According to DFT-r2SCAN, S substituting for Se in Cu3AsSe4 (space group I-42m) (1 in 16) has a substitution energy of -0.2 eV.
According to DFT-HSE06, the Bi_Mg defect in wolframite-type magnesium wolframate (space group P2/c) (site fraction 1/4) (remark: doubtful: it includes the strain energy of another functional's geometry) has a substitution energy of 5.9 eV.
At the DFT-PBEsol level, Cd substituting for Sb (5-fold site) in Sr2Ir4SnSb3 (space group C222) (1 in 9) shows a substitution energy of 1.6 eV.
At the DFT-HSE06 level, the Si_P defect in CsPO2H2 (space group Pnma) (site fraction 1/8) shows a substitution energy of 2.6 eV.
According to PET-OMat-S (machine-learned potential), the W_Nb defect in NbCoAl (space group I4mm) (site fraction 1/9) has a substitution energy of 0.4 eV.
According to DFT-r2SCAN, the As_P defect (site 2 of 7) in TaNbMo5P7 (space group P3m1) (site fraction 1/21) has a substitution energy of 0.8 eV.
At the BEEF-vdW level, W substituting for V in V2MoIr (space group Fm-3m) (1 in 16) shows a substitution energy of 1.0 eV.
At the DFT-PBEsol level, the Sn_Sb defect in Cu3SbTe4 (space group Pmn21) (site fraction 1/4) shows a substitution energy of -0.7 eV.
According to r2SCAN+SOC, the B_Ga defect (next to 4 Sb) in ordered In0.25Ga0.75P0.5Sb0.5 (space group P-4m2) (site fraction 1/12) has a substitution energy of 1.5 eV.
At the r2SCAN+SOC level, Be substituting for Pd in PdTe2 (space group P-3m1) (1 in 9) (remark: doubtful: it includes the strain energy of another functional's geometry) shows a substitution energy of 1.2 eV.
At the r2SCAN+D3(BJ) level, the Fe_Tc defect in α-technetium(III) chloride (site fraction 1/6) (remark: doubtful: the cells may be in different spin or electronic states, so their differences needn't come from the stated change) shows a substitution energy of 0.9 eV.
At the DFT-r2SCAN level, the Zn_Si defect in MgNi2Si2 (space group I4/mmm) (site fraction 1/10) shows a substitution energy of 0.9 eV.
At the rVV10 level, the Sn_Se defect in 2Ha-tantalum(IV) selenide (site fraction 1/16) shows a substitution energy of 2.0 eV.
At the DFT-PBEsol level, the Se_Te defect (site 2 of 8) in ordered Mg0.125Cd0.875Te (space group R3m) (site fraction 1/24) (remark: doubtful: it relaxed to a cell whose proportions differ from the given one's by over 8%) shows a substitution energy of -0.3 eV.
According to PBEsol+D3(BJ), the Hg_In defect in pyrochlore indium pyrosilicate (site fraction 1/8) (remark: doubtful: it includes the strain energy of another functional's geometry) has a substitution energy of 4.1 eV.
According to DFT-PBEsol, the La_Ba defect in BaYIn2 (space group P4/mmm) (site fraction 1/8) has a substitution energy of 0.1 eV.